When Ga$_2$NP in P3m1, no. 156 is calculated with MACE-MPA-0 (machine-learned potential), the lowest Γ-point phonon frequency excluding acoustic modes (imaginary reported as negative) is 89.59 cm^-1.